Relaxed structures from a DFT study of N on C's site at the Si core of the basal 90° Shockley partial in SiC (P63mc)

They can include metastable forms and reference structures, such as a clean host or a free molecule. Learned potentials proposed many of the starting structures, and made any amorphous part.

The defect in the dipole's cell (C447NSi448, charge -1), relaxed in r2SCAN:
896
Lattice="19.5304 -20.1947 -1.4829 17.7455 20.1947 1.5496 0 0 12.3107" pbc="T T T"
C 7.017 -2.981 -0.084
Si 5.339 -2.253 -0.098
C 19.102 -17.97 -0.006
Si 20.899 -17.344 -0.017
C 15.682 -15.433 0.017
C 20.983 -15.449 0.002
Si 17.455 -14.806 0.012
Si 22.774 -14.823 0.003
C 17.497 -12.91 0.024
C 22.816 -12.916 0.024
Si 15.731 -12.286 0.028
Si 21.042 -12.28 0.024
Si 26.39 -12.31 0.043
C 10.429 -10.425 0.032
C 15.737 -10.403 0.038
C 21.058 -10.382 0.037
C 26.403 -10.392 0.047
Si 13.963 -9.789 0.04
Si 19.276 -9.755 0.04
Si 24.624 -9.737 0.042
C 8.651 -7.956 0.007
C 24.627 -7.818 0.049
Si 10.424 -7.363 0.039
C 31.83 -5.327 0.041
Si 6.94 -4.855 -0.031
Si 28.245 -4.631 0.048
C 33.752 -2.816 0.024
C 28.305 -2.718 0.044
Si 31.982 -2.158 0.026
C 13.945 -7.907 0.052
C 19.26 -7.857 0.052
C 29.983 -7.833 0.053
Si 15.7 -7.262 0.056
Si 21.033 -7.217 0.052
Si 26.414 -7.173 0.053
C 10.417 -5.513 0.06
C 15.649 -5.377 0.074
C 20.982 -5.325 0.061
C 26.42 -5.253 0.059
Si 12.143 -4.824 0.079
Si 17.398 -4.725 0.071
Si 22.753 -4.667 0.059
C 12.086 -2.937 0.122
C 17.278 -2.833 0.084
C 22.631 -2.777 0.065
Si 15.482 -2.219 0.103
Si 20.795 -2.171 0.07
Si 26.511 -2.107 0.093
C 15.246 -0.334 0.129
C 20.544 -0.291 0.072
Si 18.748 0.329 0.088
Si 10.323 -2.411 0.151
N 27.046 -0.217 0.169
Si 13.422 0.277 0.183
C 9.897 -0.577 0.446
C 8.311 -0.56 1.1
Si 7.894 -2.393 1.441
C 2.937 -0.316 1.429
Si 4.761 0.294 1.375
C 4.938 2.186 1.438
Si 6.776 2.769 1.441
Si 18.241 -17.334 1.537
C 23.656 -15.468 1.537
C 18.327 -15.441 1.548
Si 20.108 -14.81 1.545
Si 7.771 -7.354 1.54
C 7.785 -5.497 1.522
C 4.444 -2.875 1.454
Si 2.72 -2.212 1.463
C 34.883 -0.294 1.543
C 23.253 -0.236 1.545
Si 36.684 0.332 1.534
C 6.819 4.679 1.494
C 12.21 9.775 1.55
Si 10.434 10.436 1.542
C 15.805 12.309 1.536
C 21.103 12.286 1.536
Si 17.589 12.933 1.533
Si 22.876 12.887 1.537
Si 12.252 12.968 1.534
C 17.653 14.825 1.517
C 22.914 14.764 1.515
Si 14.113 15.482 1.52
Si 19.442 15.453 1.509
C 19.564 17.35 1.482
Si 17.819 17.996 1.492
Si 14.826 -14.785 1.56
C 14.856 -12.9 1.568
C 20.152 -12.909 1.56
C 25.489 -12.941 1.575
Si 13.087 -12.285 1.57
Si 18.382 -12.282 1.564
Si 23.714 -12.288 1.567
C 13.088 -10.414 1.576
C 18.392 -10.392 1.576
C 23.73 -10.381 1.578
Si 11.313 -9.816 1.573
Si 16.615 -9.768 1.579
Si 21.949 -9.742 1.578
Si 27.296 -9.743 1.59
C 11.305 -7.952 1.579
C 16.594 -7.876 1.592
C 21.942 -7.834 1.588
C 27.306 -7.817 1.593
Si 13.057 -7.305 1.592
Si 18.359 -7.239 1.593
Si 23.724 -7.187 1.589
Si 29.097 -7.183 1.599
C 13.023 -5.429 1.614
C 18.303 -5.351 1.605
C 23.695 -5.277 1.591
C 29.124 -5.264 1.601
Si 9.547 -4.922 1.6
Si 14.756 -4.755 1.617
Si 20.063 -4.703 1.601
Si 30.954 -4.679 1.588
Si 25.485 -4.608 1.584
C 14.653 -2.861 1.642
C 19.938 -2.812 1.607
C 31.047 -2.787 1.582
C 25.435 -2.665 1.569
Si 18.127 -2.197 1.621
Si 34.68 -2.187 1.56
Si 23.53 -2.108 1.571
Si 29.276 -2.09 1.594
C 17.905 -0.313 1.63
C 29.652 -0.236 1.552
Si 21.419 0.357 1.586
Si 31.417 0.365 1.56
C 10.505 2.084 1.643
C 15.926 2.203 1.629
C 21.222 2.245 1.601
C 31.576 2.257 1.566
C 26.391 2.371 1.611
Si 12.298 2.769 1.636
Si 17.688 2.842 1.612
Si 22.947 2.917 1.61
Si 33.348 2.871 1.559
Si 28.148 2.983 1.59
C 12.232 4.672 1.595
C 17.605 4.731 1.592
C 22.9 4.792 1.596
C 28.167 4.843 1.575
Si 8.625 5.289 1.558
Si 14.016 5.332 1.591
Si 19.37 5.372 1.587
Si 24.653 5.437 1.596
Si 29.936 5.427 1.578
C 8.636 7.221 1.552
C 13.99 7.239 1.571
C 19.334 7.264 1.573
C 24.637 7.306 1.58
C 29.949 7.303 1.58
Si 12.204 7.863 1.565
Si 17.556 7.883 1.57
Si 22.865 7.899 1.575
Si 28.176 7.908 1.579
C 17.551 9.773 1.554
C 22.856 9.771 1.561
Si 15.778 10.408 1.551
Si 21.09 10.4 1.554
Si 26.399 10.374 1.569
C 9.561 -3.09 1.662
Si 12.869 -2.263 1.669
C 12.573 -0.38 1.75
Si 16.096 0.31 1.656
Si 10.702 0.184 1.885
Si 26.756 0.573 1.893
Si 7.493 0.207 2.75
C 5.623 -0.359 2.884
Si 6.94 -4.854 3.046
C 7.016 -2.98 2.994
Si 5.338 -2.253 2.98
Si 2.076 0.323 2.978
C 7.683 2.106 2.969
C 2.242 2.215 2.999
Si 4.054 2.829 2.986
Si 5.929 5.336 3.035
Si 22.076 15.423 3.046
C 16.908 17.363 3.036
C 19.106 -17.969 3.072
Si 20.9 -17.343 3.061
C 15.69 -15.428 3.095
C 20.984 -15.448 3.08
Si 17.46 -14.803 3.091
Si 22.775 -14.822 3.08
C 17.501 -12.908 3.102
C 22.816 -12.916 3.101
Si 15.735 -12.281 3.107
Si 21.042 -12.281 3.102
Si 26.389 -12.309 3.121
C 10.429 -10.423 3.11
C 15.738 -10.399 3.117
C 21.057 -10.383 3.114
C 26.402 -10.391 3.125
Si 13.963 -9.786 3.118
Si 19.276 -9.755 3.118
Si 24.624 -9.737 3.12
C 8.651 -7.956 3.085
C 13.945 -7.905 3.129
C 19.259 -7.857 3.129
C 24.625 -7.818 3.126
C 29.984 -7.834 3.137
Si 10.424 -7.363 3.117
Si 15.7 -7.262 3.134
Si 21.033 -7.217 3.129
Si 26.409 -7.163 3.128
C 10.417 -5.513 3.138
C 20.985 -5.324 3.135
C 31.833 -5.329 3.128
C 26.397 -5.236 3.131
Si 17.398 -4.726 3.148
Si 22.758 -4.666 3.13
Si 28.2 -4.571 3.13
C 22.652 -2.769 3.118
C 33.76 -2.819 3.107
C 28.198 -2.601 3.122
Si 20.811 -2.172 3.136
Si 31.994 -2.156 3.116
C 20.578 -0.291 3.134
C 32.259 -0.273 3.09
Si 34.043 0.343 3.089
Si 24.019 0.386 3.137
Si 28.789 0.534 3.099
C 34.206 2.235 3.093
C 23.836 2.276 3.134
C 29.007 2.396 3.117
Si 9.541 2.693 3.135
Si 20.34 2.859 3.143
Si 30.758 2.93 3.112
C 9.525 4.627 3.114
C 14.928 4.711 3.134
C 20.263 4.746 3.128
C 25.534 4.831 3.129
C 30.81 4.808 3.113
Si 11.317 5.297 3.126
Si 16.703 5.356 3.128
Si 22.018 5.397 3.132
Si 27.295 5.45 3.121
C 11.309 7.22 3.106
C 16.668 7.254 3.111
C 21.988 7.28 3.117
C 27.291 7.317 3.116
Si 9.531 7.867 3.092
Si 14.883 7.873 3.108
Si 20.215 7.89 3.11
Si 25.518 7.908 3.118
C 9.54 9.788 3.082
C 14.884 9.771 3.092
C 20.207 9.773 3.095
C 25.512 9.771 3.109
Si 13.108 10.414 3.088
Si 18.439 10.407 3.091
Si 23.74 10.385 3.098
C 13.134 12.323 3.076
C 18.462 12.301 3.074
C 23.743 12.259 3.081
Si 14.926 12.943 3.074
Si 20.238 12.92 3.072
C 14.988 14.838 3.061
C 20.296 14.809 3.052
Si 16.788 15.466 3.054
C 15.65 -5.377 3.151
Si 12.143 -4.824 3.156
C 12.086 -2.938 3.2
C 17.279 -2.834 3.16
Si 10.323 -2.411 3.229
Si 15.483 -2.22 3.181
Si 26.242 -2.051 3.17
C 15.247 -0.335 3.205
C 25.756 -0.235 3.194
Si 18.766 0.328 3.155
C 13.237 2.17 3.186
C 18.59 2.22 3.151
Si 15.011 2.819 3.165
Si 25.546 2.966 3.162
Si 13.422 0.277 3.26
C 9.897 -0.577 3.524
C 8.31 -0.56 4.178
C 4.444 -2.874 4.531
Si 7.894 -2.393 4.519
Si 2.72 -2.212 4.541
C 2.935 -0.316 4.508
Si 4.76 0.294 4.453
C 4.938 2.186 4.516
Si 6.776 2.769 4.518
Si 18.244 -17.333 4.616
C 23.656 -15.467 4.615
C 18.329 -15.44 4.627
Si 14.829 -14.783 4.636
Si 20.109 -14.809 4.623
C 14.858 -12.897 4.644
C 20.153 -12.909 4.638
Si 13.089 -12.282 4.647
Si 18.383 -12.282 4.643
Si 23.713 -12.288 4.645
Si 7.771 -7.354 4.617
C 7.784 -5.497 4.6
Si 34.686 -2.187 4.64
C 34.898 -0.294 4.624
C 29.667 -0.193 4.616
Si 36.691 0.333 4.614
Si 31.424 0.375 4.635
C 31.594 2.268 4.641
Si 33.358 2.875 4.637
C 6.818 4.679 4.572
Si 8.624 5.289 4.636
C 8.635 7.221 4.63
C 13.99 7.239 4.649
Si 12.203 7.864 4.643
Si 17.555 7.882 4.647
C 12.21 9.775 4.628
C 17.551 9.773 4.632
C 22.857 9.77 4.639
Si 10.434 10.436 4.623
Si 15.778 10.408 4.629
Si 21.09 10.399 4.632
Si 26.399 10.374 4.647
C 15.806 12.308 4.614
C 21.103 12.286 4.614
Si 17.589 12.933 4.611
Si 22.876 12.887 4.615
Si 12.253 12.968 4.617
C 17.653 14.824 4.595
C 22.914 14.764 4.593
Si 14.115 15.481 4.602
Si 19.442 15.453 4.587
C 19.564 17.35 4.56
Si 17.82 17.996 4.569
C 18.014 19.892 4.552
C 25.489 -12.941 4.653
C 13.089 -10.413 4.655
C 18.392 -10.391 4.655
C 23.729 -10.381 4.656
Si 11.313 -9.817 4.652
Si 16.615 -9.767 4.658
Si 21.946 -9.746 4.656
Si 27.294 -9.739 4.666
C 11.305 -7.952 4.657
C 16.594 -7.875 4.671
C 21.935 -7.842 4.666
C 27.302 -7.809 4.668
Si 13.057 -7.305 4.67
Si 18.359 -7.239 4.671
Si 23.714 -7.195 4.666
Si 29.089 -7.166 4.67
C 13.024 -5.429 4.691
C 18.304 -5.351 4.682
C 23.675 -5.297 4.671
C 29.107 -5.236 4.667
Si 9.547 -4.922 4.678
Si 14.757 -4.755 4.695
Si 20.065 -4.704 4.677
Si 30.94 -4.66 4.662
Si 25.457 -4.629 4.679
C 9.561 -3.09 4.74
C 14.653 -2.862 4.719
C 19.945 -2.812 4.678
C 31.021 -2.767 4.652
C 25.356 -2.739 4.688
Si 12.869 -2.263 4.747
Si 18.132 -2.197 4.694
Si 23.496 -2.132 4.677
Si 29.229 -2.028 4.656
C 17.914 -0.313 4.7
C 23.185 -0.265 4.674
Si 16.101 0.309 4.73
Si 21.403 0.346 4.683
C 10.505 2.084 4.72
C 15.927 2.203 4.706
C 21.23 2.238 4.68
C 26.413 2.386 4.686
Si 12.297 2.769 4.714
Si 17.689 2.84 4.689
Si 22.973 2.881 4.68
Si 28.155 2.998 4.66
C 12.232 4.672 4.673
C 17.605 4.73 4.669
C 22.909 4.768 4.667
C 28.17 4.861 4.656
Si 14.015 5.332 4.668
Si 19.37 5.37 4.664
Si 24.659 5.426 4.671
Si 29.94 5.436 4.654
C 19.334 7.263 4.65
C 24.638 7.3 4.657
C 29.952 7.311 4.658
Si 22.867 7.897 4.653
Si 28.177 7.909 4.657
C 12.572 -0.38 4.827
Si 26.658 0.506 4.776
Si 10.702 0.184 4.962
Si 7.493 0.207 5.827
C 5.623 -0.359 5.962
C 7.683 2.106 6.047
Si 20.899 -17.344 6.141
Si 6.94 -4.854 6.124
C 7.016 -2.98 6.072
Si 5.338 -2.253 6.058
Si 2.075 0.323 6.058
Si 28.782 0.522 6.145
C 2.241 2.216 6.078
Si 4.054 2.829 6.064
Si 5.929 5.336 6.113
Si 20.239 12.92 6.149
C 14.99 14.836 6.14
C 20.296 14.809 6.13
Si 22.076 15.423 6.123
Si 16.789 15.465 6.133
C 16.912 17.361 6.115
C 19.104 -17.969 6.153
C 15.688 -15.427 6.173
C 20.983 -15.448 6.159
Si 17.459 -14.804 6.169
Si 22.775 -14.823 6.159
C 17.5 -12.908 6.18
C 22.816 -12.916 6.179
Si 15.734 -12.282 6.185
Si 21.042 -12.282 6.18
Si 26.389 -12.308 6.199
C 10.428 -10.426 6.189
C 15.738 -10.4 6.196
C 21.056 -10.385 6.193
C 26.402 -10.389 6.202
Si 13.963 -9.788 6.197
Si 19.275 -9.757 6.196
Si 24.623 -9.737 6.198
C 8.651 -7.956 6.162
C 13.945 -7.906 6.208
C 19.256 -7.86 6.208
C 24.622 -7.82 6.204
C 29.98 -7.826 6.209
Si 10.424 -7.363 6.195
Si 15.701 -7.262 6.213
Si 21.029 -7.222 6.207
Si 26.407 -7.163 6.209
C 10.417 -5.513 6.215
C 15.651 -5.377 6.229
C 20.976 -5.332 6.215
C 31.828 -5.325 6.199
C 26.394 -5.246 6.215
Si 12.143 -4.824 6.234
Si 17.399 -4.726 6.225
Si 22.747 -4.679 6.213
Si 28.192 -4.558 6.203
C 17.282 -2.834 6.236
C 22.625 -2.789 6.216
C 33.757 -2.818 6.18
C 28.183 -2.59 6.197
Si 20.798 -2.177 6.222
Si 31.987 -2.149 6.183
Si 26.22 -2.042 6.233
C 20.552 -0.297 6.221
C 32.279 -0.269 6.165
Si 18.755 0.326 6.236
Si 34.052 0.344 6.166
Si 24.025 0.369 6.224
C 18.589 2.22 6.228
C 34.212 2.237 6.174
C 23.845 2.264 6.217
C 29.009 2.397 6.181
Si 9.541 2.693 6.213
Si 15.01 2.818 6.241
Si 20.341 2.857 6.216
Si 30.757 2.93 6.177
Si 25.561 2.952 6.224
C 9.525 4.627 6.192
C 14.928 4.711 6.211
C 20.264 4.745 6.204
C 25.536 4.825 6.211
C 30.813 4.812 6.189
Si 11.317 5.297 6.203
Si 16.702 5.356 6.204
Si 22.023 5.386 6.202
Si 27.294 5.454 6.196
C 11.309 7.22 6.183
C 16.667 7.254 6.188
C 21.991 7.273 6.191
C 27.29 7.32 6.196
Si 9.53 7.867 6.17
Si 14.883 7.873 6.185
Si 20.217 7.887 6.187
Si 25.518 7.905 6.196
C 9.538 9.789 6.16
C 14.884 9.771 6.17
C 20.208 9.771 6.173
C 25.511 9.769 6.186
Si 13.108 10.414 6.166
Si 18.44 10.406 6.168
Si 23.74 10.385 6.176
C 13.136 12.322 6.156
C 18.462 12.301 6.152
C 23.743 12.259 6.158
Si 14.927 12.943 6.152
C 12.086 -2.938 6.277
Si 10.323 -2.411 6.306
Si 15.484 -2.219 6.257
C 15.247 -0.335 6.279
C 25.772 -0.223 6.299
Si 13.422 0.277 6.336
C 13.237 2.17 6.263
C 9.897 -0.577 6.602
C 8.311 -0.56 7.255
Si 4.761 0.294 7.531
C 4.444 -2.875 7.609
Si 7.894 -2.393 7.597
Si 2.72 -2.212 7.619
C 2.936 -0.316 7.586
C 4.938 2.186 7.594
Si 6.776 2.769 7.596
C 6.818 4.679 7.65
C 19.565 17.35 7.638
Si 17.821 17.997 7.648
C 18.013 19.893 7.635
Si 18.238 -17.335 7.695
C 23.656 -15.468 7.693
C 18.325 -15.442 7.706
Si 14.823 -14.788 7.713
Si 20.107 -14.811 7.702
C 14.854 -12.902 7.722
C 20.152 -12.91 7.717
C 25.489 -12.941 7.731
Si 13.086 -12.288 7.726
Si 18.381 -12.284 7.722
Si 23.713 -12.288 7.723
C 13.088 -10.417 7.734
C 18.391 -10.393 7.734
C 23.729 -10.381 7.734
Si 11.314 -9.817 7.729
Si 16.614 -9.769 7.737
Si 21.946 -9.746 7.734
Si 27.294 -9.739 7.745
C 11.305 -7.952 7.734
C 16.593 -7.877 7.75
C 21.935 -7.842 7.744
C 27.302 -7.809 7.748
Si 7.771 -7.354 7.695
Si 13.057 -7.305 7.748
Si 18.358 -7.24 7.749
Si 23.714 -7.196 7.745
Si 29.089 -7.166 7.745
C 7.785 -5.497 7.677
C 29.106 -5.236 7.74
Si 30.94 -4.661 7.735
C 31.022 -2.77 7.724
Si 34.682 -2.186 7.715
Si 29.235 -2.033 7.712
C 23.168 -0.274 7.749
C 34.888 -0.293 7.712
C 29.7 -0.204 7.657
Si 36.686 0.333 7.697
Si 31.433 0.377 7.692
C 31.589 2.27 7.716
Si 22.97 2.88 7.749
Si 33.354 2.876 7.713
Si 28.156 3.005 7.718
C 17.603 4.73 7.745
C 22.907 4.767 7.743
C 28.172 4.862 7.732
Si 8.624 5.289 7.713
Si 14.015 5.332 7.746
Si 19.368 5.371 7.739
Si 24.66 5.419 7.747
Si 29.941 5.437 7.727
C 8.635 7.221 7.707
C 13.989 7.239 7.726
C 19.333 7.264 7.726
C 24.639 7.295 7.737
C 29.952 7.311 7.735
Si 12.203 7.864 7.72
Si 17.555 7.882 7.724
Si 22.868 7.895 7.728
Si 28.176 7.906 7.737
C 12.208 9.776 7.706
C 17.551 9.773 7.71
C 22.858 9.768 7.715
Si 10.432 10.44 7.698
Si 15.778 10.407 7.706
Si 21.091 10.399 7.709
Si 26.399 10.373 7.724
C 15.807 12.308 7.692
C 21.104 12.285 7.692
Si 17.59 12.933 7.689
Si 22.876 12.887 7.692
Si 12.251 12.973 7.691
C 17.654 14.824 7.673
C 22.914 14.764 7.67
Si 14.112 15.483 7.676
Si 19.443 15.453 7.665
C 13.024 -5.429 7.769
C 18.302 -5.352 7.762
C 23.674 -5.299 7.752
Si 9.547 -4.922 7.755
Si 14.757 -4.755 7.772
Si 20.063 -4.706 7.757
Si 25.456 -4.627 7.758
C 9.561 -3.09 7.817
C 14.654 -2.861 7.796
C 19.939 -2.815 7.764
C 25.354 -2.735 7.777
Si 12.87 -2.263 7.824
Si 18.127 -2.197 7.775
Si 23.491 -2.139 7.756
C 17.898 -0.314 7.777
Si 16.093 0.309 7.807
Si 21.384 0.346 7.759
Si 26.691 0.519 7.849
C 10.505 2.084 7.798
C 15.924 2.203 7.782
C 21.226 2.238 7.756
C 26.42 2.382 7.765
Si 12.298 2.769 7.791
Si 17.685 2.841 7.764
C 12.232 4.672 7.75
C 12.574 -0.379 7.904
Si 10.703 0.184 8.04
Si 7.493 0.207 8.905
C 5.623 -0.359 9.04
C 7.017 -2.981 9.149
Si 5.339 -2.253 9.135
Si 2.076 0.323 9.136
Si 28.783 0.515 9.099
C 7.684 2.106 9.124
Si 4.054 2.829 9.142
C 19.102 -17.97 9.229
Si 20.898 -17.344 9.217
C 20.983 -15.449 9.236
Si 17.453 -14.808 9.247
Si 22.774 -14.823 9.236
C 8.652 -7.957 9.24
Si 6.94 -4.855 9.202
C 2.242 2.215 9.156
Si 5.929 5.336 9.191
Si 9.53 7.868 9.246
C 9.538 9.789 9.236
C 14.884 9.771 9.247
C 20.207 9.773 9.25
Si 13.108 10.415 9.242
Si 18.439 10.406 9.246
C 13.135 12.324 9.23
C 18.462 12.301 9.23
C 23.743 12.258 9.236
Si 14.927 12.943 9.228
Si 20.239 12.92 9.227
C 14.989 14.837 9.216
C 20.296 14.809 9.207
Si 22.076 15.423 9.201
Si 16.788 15.466 9.209
C 16.909 17.362 9.192
C 15.679 -15.435 9.251
C 17.496 -12.911 9.259
C 22.816 -12.916 9.257
Si 15.73 -12.287 9.263
Si 21.042 -12.281 9.258
Si 26.389 -12.309 9.276
C 10.429 -10.426 9.265
C 15.737 -10.403 9.274
C 21.057 -10.384 9.272
C 26.402 -10.391 9.28
Si 13.963 -9.789 9.274
Si 19.276 -9.756 9.274
Si 24.624 -9.737 9.276
C 13.945 -7.907 9.286
C 19.258 -7.858 9.286
C 24.624 -7.818 9.283
C 29.984 -7.834 9.281
Si 10.424 -7.363 9.272
Si 15.7 -7.262 9.29
Si 21.031 -7.219 9.285
Si 26.407 -7.163 9.29
C 10.417 -5.513 9.293
C 15.65 -5.377 9.307
C 20.981 -5.327 9.295
C 31.83 -5.325 9.273
C 26.394 -5.236 9.299
Si 12.143 -4.824 9.312
Si 17.398 -4.725 9.304
Si 22.753 -4.673 9.294
Si 28.196 -4.57 9.275
C 17.279 -2.833 9.316
C 22.638 -2.782 9.306
C 33.754 -2.815 9.256
C 28.186 -2.604 9.266
Si 15.482 -2.219 9.336
Si 20.795 -2.173 9.304
Si 31.984 -2.154 9.253
Si 26.228 -2.042 9.31
C 20.526 -0.296 9.291
C 32.234 -0.269 9.256
Si 18.739 0.327 9.31
Si 34.03 0.343 9.253
Si 23.971 0.366 9.283
C 13.237 2.17 9.341
C 18.581 2.221 9.303
C 34.199 2.235 9.253
C 23.833 2.266 9.296
C 28.993 2.376 9.253
Si 9.541 2.693 9.29
Si 15.01 2.819 9.319
Si 20.332 2.861 9.288
Si 25.555 2.938 9.296
Si 30.746 2.924 9.252
C 9.525 4.627 9.269
C 14.928 4.711 9.289
C 20.26 4.748 9.279
C 25.535 4.811 9.294
C 30.805 4.803 9.265
Si 11.317 5.297 9.281
Si 16.702 5.356 9.282
Si 22.016 5.397 9.271
Si 27.295 5.437 9.277
C 11.309 7.22 9.261
C 16.668 7.254 9.265
C 21.987 7.279 9.265
C 27.291 7.307 9.277
Si 14.883 7.873 9.263
Si 20.214 7.89 9.263
Si 25.519 7.903 9.273
C 25.513 9.767 9.263
Si 23.741 10.384 9.253
C 12.087 -2.937 9.354
Si 10.323 -2.411 9.384
C 15.246 -0.334 9.36
C 25.767 -0.218 9.409
Si 13.422 0.277 9.415
C 9.897 -0.577 9.679
C 8.311 -0.56 10.333
Si 4.762 0.294 10.608
C 4.444 -2.875 10.687
Si 7.895 -2.393 10.674
Si 2.72 -2.212 10.696
C 2.937 -0.317 10.663
C 29.505 -0.206 10.748
C 4.938 2.186 10.671
Si 6.776 2.769 10.674
C 6.819 4.679 10.728
C 22.914 14.763 10.748
Si 19.442 15.453 10.742
C 19.564 17.35 10.715
Si 17.82 17.996 10.725
C 18.015 19.892 10.712
Si 18.237 -17.337 10.77
C 23.656 -15.468 10.77
C 18.324 -15.443 10.782
Si 14.813 -14.802 10.792
Si 20.106 -14.811 10.778
C 14.847 -12.912 10.8
C 20.151 -12.91 10.794
C 25.489 -12.941 10.808
Si 13.083 -12.29 10.802
Si 18.381 -12.284 10.798
Si 23.714 -12.288 10.8
C 13.087 -10.418 10.809
C 18.391 -10.393 10.811
C 23.73 -10.381 10.812
Si 11.313 -9.817 10.806
Si 16.615 -9.768 10.814
Si 21.949 -9.743 10.812
Si 27.295 -9.743 10.821
C 11.305 -7.953 10.812
C 16.594 -7.877 10.826
C 21.941 -7.835 10.822
C 27.306 -7.817 10.823
Si 7.771 -7.354 10.772
Si 13.057 -7.305 10.825
Si 18.358 -7.239 10.827
Si 23.723 -7.187 10.823
Si 29.096 -7.182 10.816
C 7.785 -5.497 10.755
C 13.023 -5.429 10.847
C 18.303 -5.351 10.839
C 23.692 -5.277 10.833
C 29.12 -5.263 10.806
Si 9.547 -4.922 10.833
Si 20.063 -4.703 10.836
Si 30.946 -4.67 10.809
C 19.937 -2.812 10.843
C 31.026 -2.769 10.795
Si 34.681 -2.187 10.791
Si 29.237 -2.086 10.778
C 23.099 -0.259 10.808
C 34.889 -0.295 10.783
Si 36.686 0.332 10.772
Si 21.348 0.35 10.826
Si 31.359 0.376 10.772
C 21.211 2.245 10.827
C 31.56 2.26 10.796
Si 17.686 2.842 10.843
Si 22.939 2.919 10.812
Si 28.139 2.935 10.807
Si 33.34 2.868 10.792
C 12.232 4.672 10.828
C 17.604 4.731 10.824
C 22.897 4.792 10.81
C 28.16 4.81 10.816
Si 8.625 5.289 10.791
Si 14.016 5.332 10.824
Si 19.369 5.372 10.817
Si 24.654 5.429 10.82
Si 29.929 5.415 10.806
C 8.636 7.221 10.785
C 13.99 7.239 10.804
C 19.334 7.264 10.804
C 24.637 7.3 10.812
C 29.945 7.295 10.813
Si 12.204 7.864 10.798
Si 17.555 7.883 10.802
Si 22.865 7.897 10.805
Si 28.176 7.906 10.813
C 12.21 9.775 10.782
C 17.551 9.773 10.787
C 22.857 9.769 10.793
Si 10.434 10.436 10.773
Si 15.778 10.408 10.784
Si 21.09 10.399 10.787
Si 26.399 10.373 10.801
C 15.806 12.308 10.769
C 21.104 12.286 10.769
Si 17.589 12.933 10.766
Si 22.876 12.886 10.77
Si 12.252 12.97 10.766
C 17.653 14.825 10.75
Si 14.112 15.483 10.752
Si 14.756 -4.755 10.85
Si 25.482 -4.607 10.854
C 9.562 -3.09 10.895
C 14.653 -2.861 10.875
C 25.425 -2.66 10.905
Si 12.869 -2.263 10.902
Si 18.125 -2.196 10.854
Si 23.492 -2.11 10.851
C 17.902 -0.312 10.862
Si 16.094 0.31 10.888
C 10.505 2.084 10.876
C 15.924 2.203 10.861
C 26.388 2.333 10.874
Si 12.298 2.769 10.869
C 12.573 -0.379 10.983
Si 10.703 0.184 11.118
Si 26.048 0.524 11.127
Si 7.494 0.207 11.983
C 5.623 -0.359 12.117
Si 2.076 0.322 12.213
C 7.684 2.106 12.202
C 2.242 2.215 12.232
Si 4.054 2.829 12.219
C 32.223 -0.27 12.31
Si 34.027 0.342 12.315
Si 28.828 0.41 12.348
Si 23.962 0.515 12.261
C 34.197 2.233 12.326
Si 30.726 2.891 12.344
C 9.525 4.627 12.347
C 30.785 4.776 12.346
Si 5.929 5.336 12.268
C 11.309 7.219 12.338
C 16.668 7.254 12.344
C 21.988 7.28 12.346
C 27.292 7.312 12.35
Si 9.531 7.867 12.324
Si 14.883 7.873 12.341
Si 20.215 7.89 12.342
Si 25.518 7.905 12.349
C 9.54 9.788 12.313
C 14.884 9.771 12.325
C 20.207 9.773 12.328
C 25.512 9.769 12.341
Si 13.108 10.414 12.32
Si 18.439 10.407 12.324
Si 23.74 10.384 12.331
C 13.135 12.323 12.308
C 18.462 12.301 12.308
C 23.743 12.259 12.314
Si 14.927 12.944 12.306
Si 20.238 12.92 12.305
C 14.988 14.838 12.293
C 20.296 14.809 12.285
Si 22.076 15.422 12.279
Si 16.788 15.466 12.287
C 16.908 17.362 12.269
C 13.237 2.17 12.419
C 18.585 2.222 12.384
C 28.946 2.285 12.356
C 23.784 2.369 12.365
Si 9.541 2.693 12.368
Si 15.01 2.819 12.398
Si 20.335 2.863 12.371
Si 25.527 2.989 12.395
C 14.928 4.711 12.367
C 20.262 4.749 12.36
C 25.532 4.841 12.369
Si 11.317 5.297 12.359
Si 16.703 5.356 12.36
Si 22.017 5.397 12.358
Si 27.295 5.446 12.351
C 18.014 19.892 13.788
